Calculated properties

With optB88-vdW, we obtain for ordered Sn$_{0.25}$Ge$_{0.375}$Si$_{0.375}$ (space group Amm2, orthorhombic) (remark: doubtful: the k-points may have missed a band edge, or a crossing of bands) a calculated gap between filled and empty levels of 0.049 eV.